{"compound": "bare Ir(111) slab", "system": "N atom (bonded to 2 C and Ta, and to Ir of the surface; one of 2 alike) of intact adsorbed Ta(NtBu)(NEt2)3, at a coverage of 0.63/nm²", "method": "r2SCAN ΔSCF on r2SCAN+rVV10 geometries", "remark": "not checked against measurements", "core-level N 1s binding-energy shift (relative to N bonded to 2 C and Ta in gaseous Ta(NtBu)(NEt2)3, after adding the adsorbate-free surface's work function) [eV]": 0.73, "initial-state part of the N 1s shift (relative to N bonded to 2 C and Ta in gaseous Ta(NtBu)(NEt2)3, after adding the adsorbate-free surface's work function) [eV]": 3.03, "final-state (screening) part of the N 1s shift (relative to N bonded to 2 C and Ta in gaseous Ta(NtBu)(NEt2)3, after adding the adsorbate-free surface's work function) [eV]": -2.30}
{"compound": "Al2O3-covered GaN(0001)", "system": "N atom (bonded to 3 Ga at 1.84 to 1.87 Å; 2.0 Å from the defect's centre; 4.2 Å into the GaN from the interface at the Ga face (0001) of GaN) at a Ga vacancy (charge +2; spin moment 1 μB; 3.4 Å into the GaN from the interface at the Ga face (0001) of GaN) in a stack", "method": "r2SCAN ΔSCF on HSE06 geometries", "remark": "atoms' shifts narrowly missed their lab check; one small model of the interface; the glass has partly ordered; the mean of any spin-split line; includes a wider rearrangement of the stack; atoms move off their sites; not converged with the cell's size", "N 1s BE shift vs. the same atom without the defect [eV]": -1.24}
{"compound": "wurtzite GaN", "space_group": "#186", "system": "F_N-Be_Ga pair, charge -1, atom: N with 1 Be at 1.75 Å and 3 Ga at 1.91 to 1.95 Å, 1.8 Å from the defect", "method": "PBEsol ΔSCF on r2SCAN geometries", "remark": "such values missed their lab check", "N 1s BE shift vs. pristine crystal [eV]": -0.79}
{"compound": "clean (001) face of HfO2 in the monoclinic phase", "system": "N atom (in C3H10NSi; bonded to H and Si, and to 2 Hf of the surface) of reacted SiMe3(NHSiMe3) (split into C3H10NSi (on Hf) and C3H9Si (on O)), at a coverage of 0.95/nm²", "method": "HSE06 ΔSCF on r2SCAN+rVV10 geometries", "remark": "not checked against measurements; the surface is metastable, as it has a lower form; other products may be lower", "N 1s core-electron binding-energy shift relative to N with H and 2 Si neighbours in gas-phase SiMe3(NHSiMe3) [eV]": -0.30}
{"compound": "(110) surface of tungsten with a 2×1 superstructure of oxygen in threefold hollows at half-monolayer coverage", "system": "N atom (in NH2; bonded to 2 H, and to 2 W of the surface) of the adsorbed product of the step NH3 → NH2* + H* (NH3 dissociates at a bond to H), at a coverage of 0.88/nm²", "method": "RPBE ΔSCF on r2SCAN+rVV10 geometries", "remark": "not checked against measurements; the product may have lower forms", "XPS chemical shift of N 1s vs. N bonded to 3 H in NH3(g) (adsorbate-free surface work function added) [eV]": -2.41}
{"compound": "amorphous Ta2O5 film with TiN(001) top and bottom electrodes and 5.2 × 10¹⁴ cm⁻² of extra oxygen", "system": "N atom (bonded to 6 Ti at 2.08 to 2.30 Å; 2.9 Å from the defect's centre; 2.1 Å into the electrode from the electrode's outer plane) at an N vacancy (in the electrode's outer plane) in a stack", "method": "r2SCAN ΔSCF", "remark": "atoms' shifts narrowly missed their lab check; one small model of the interface", "N 1s BE shift vs. the same atom without the defect [eV]": 0.22}
{"compound": "bare Cu(111) slab", "system": "N atom (bonded to H and 2 C, and to Cu of the surface) of intact adsorbed HNEt2, at a coverage of 1.14/nm²", "method": "RPBE ΔSCF on r2SCAN+rVV10 geometries", "remark": "not checked against measurements", "core-level N 1s binding-energy shift (relative to N bonded to H and 2 C in gaseous HNEt2, after adding the adsorbate-free surface's work function) [eV]": -0.21}
{"compound": "(101) face of alpha-cristobalite SiO2 carrying 4.9 hydroxyls per square nanometre as single silanols", "system": "N atom (in C9H17N2Zr; bonded to 2 C and Zr; accepting an H bond from O; one of 2 alike) of the adsorbed product of the step O-H* + ZrCp(NMe2)3 → O-Zr(C5H5)(NMe2)2* + HNMe2, at a coverage of 0.61/nm²", "method": "PBEsol ΔSCF on r2SCAN+rVV10 geometries", "remark": "not checked against measurements; the product may have lower forms", "N 1s chemical shift relative to N bonded to 2 C and Zr in gaseous cyclopentadienyltris(dimethylamido)zirconium, averaged over 3 such atoms [eV]": 0.65}
{"compound": "OH/H-terminated Ge(100)-(2×1) (one of each per dimer, all OH on the same side of the dimer row)", "system": "N atom (in C6H18N3Ti; bonded to 2 C and Ti; accepting an H bond from O; one of 3 alike) of the adsorbed product of the step O-H* + Ti(NMe2)4 → O-Ti(NMe2)3* + HNMe2, at a coverage of 0.78/nm²", "method": "HSE06 ΔSCF on r2SCAN+rVV10 geometries", "remark": "not checked against measurements; the product may have lower forms", "N 1s core-level shift with respect to N bound to 2 C and Ti in gaseous Ti(NMe2)4 [eV]": -0.38}
{"compound": "bare a-InGaZnO4", "system": "N atom (bonded to 2 C and Zr, and to Ga of the surface) of intact adsorbed ZrCp(NMe2)3, at a coverage of 0.86/nm²", "method": "PBEsol ΔSCF on r2SCAN+rVV10 geometries", "remark": "not checked against measurements; one small patch, and a learned potential made the glass; at best metastable, as a reacted form is lower", "N 1s chemical shift relative to N bonded to 2 C and Zr in gaseous cyclopentadienyltris(dimethylamido)zirconium, averaged over 3 such atoms [eV]": 1.15}
{"compound": "hydroxylated anatase TiO2(001) at a terminal OH coverage of 4.7 nm⁻²", "system": "N atom (in C11H24N3Zr; bonded to H, 2 C and Zr) of reacted ZrCp(NMe2)3 (turned into C11H24N3Zr (with H from the slab, on O)), at a coverage of 0.78/nm²", "method": "HSE06 ΔSCF on r2SCAN+rVV10 geometries", "remark": "not checked against measurements; the real surface's full reconstruction is left out; other products may be lower", "N 1s chemical shift relative to N bonded to 2 C and Zr in gaseous cyclopentadienyltris(dimethylamido)zirconium, averaged over 3 such atoms [eV]": 2.36}
{"compound": "chlorinated α-Al2O3(0001) (5.1 terminal Cl/nm², 5.1 bridging OH/nm²)", "system": "N atom (in C9H24HfN3; bonded to 2 C and Hf) of the adsorbed product of the step O-H* + Hf(NEtMe)4 → O-Hf(NEtMe)3* + HNEtMe, at a coverage of 0.73/nm²", "method": "r2SCAN ΔSCF on r2SCAN+rVV10 geometries", "remark": "not checked against measurements; the product may have lower forms", "binding-energy offset of the N 1s photoemission line from that of N bonded to one Hf and 2 C in Hf(NMeEt)4 gas [eV]": 2.07, "N 1s BE shift due to initial-state effects, relative to N coordinated by 2 C and Hf in gas-phase TEMAH [eV]": 2.98, "final-state component of ΔBE(N 1s) vs. N bound to 2 C and Hf in Hf(NEtMe)4(g) [eV]": -0.91}
{"compound": "TiN(111)/o-Hf0.5Zr0.5O2/TiN(111) heterostructure with extra O at an areal density of 5.6 nm⁻²", "system": "N atom (bonded to 3 Ti at 2.07 to 2.24 Å and 2 Hf at 2.09 to 2.23 Å; 0.0 Å from the defect's centre; 1.5 Å outside the electrode's outer plane that the polarization points towards) at an O vacancy (1.5 Å outside the electrode's outer plane that the polarization points towards) in a stack", "method": "r2SCAN ΔSCF", "remark": "atoms' shifts narrowly missed their lab check; one small model of the interface; the oxide has a head-to-head domain wall; includes a wider rearrangement of the stack; atoms move off their sites", "N 1s BE shift vs. the same atom without the defect [eV]": -0.37}
{"compound": "clean Cu2O(111) slab", "system": "N atom (bonded to 2 C and Hf, and to Cu of the surface; one of 2 alike) of intact adsorbed HfCp(NMe2)3, at a coverage of 0.81/nm²", "method": "HSE06 ΔSCF on r2SCAN+rVV10 geometries", "remark": "not checked against measurements; another termination may be more stable; the surface is metastable, as it has a lower form; partly dissociated, with a bond stretched by over 18%", "nitrogen 1s core-electron binding-energy shift relative to N bonded to 2 C and Hf in gaseous HfCp(NMe2)3, averaged over 3 such atoms [eV]": 0.39}
{"compound": "sinoite (Si2N2O)", "system": "Sc_Si center, charge -1, atom: N with 2 Si at 1.66 Å and 1 Sc at 2.00 Å, 2.0 Å from the defect", "method": "r2SCAN ΔSCF", "remark": "such values missed their lab check", "N 1s BE shift vs. pristine crystal [eV]": -2.00, "N 1s BE shift due to initial-state effects, relative to the perfect lattice [eV]": -1.82, "screening contribution to the N 1s binding-energy shift with respect to the pristine crystal [eV]": -0.18}
{"compound": "clean AlN(10-10) slab", "system": "N atom (in C2H6N; bonded to 2 C, and to Al of the surface) of reacted Sn(NMe2)4 (split into C4H12N2Sn (on Al and N), C2H6N (on Al and N) and C2H6N (on Al)), at a coverage of 0.59/nm²", "method": "r2SCAN ΔSCF on r2SCAN+rVV10 geometries", "remark": "not checked against measurements; other products may be lower", "N 1s core-level shift (CLS) referenced to N with 2 C and one Sn as bonded neighbors in the isolated Sn(NMe2)4 molecule [eV]": -0.73, "initial-state contribution to the N 1s core-level shift relative to N bonded to 2 C and Sn in gas-phase Sn(NMe2)4 [eV]": 0.24, "screening part of the nitrogen 1s chemical shift, ref. N bound to 2 C and Sn in gaseous TDMASn [eV]": -0.97}